Simulation summary

Task: estimate the HSE06 result for a barium substitutional on zirconium in baddeleyite (zirconium(IV) oxide) (charge state -1, total spin 1/2, approximate point group C1) (remark: this charge is never the stable one).
Answer: total net spin on barium atoms 0.02 electrons, total net spin on oxygen atoms 1.01 electrons and total net spin on zirconium atoms -0.03 electrons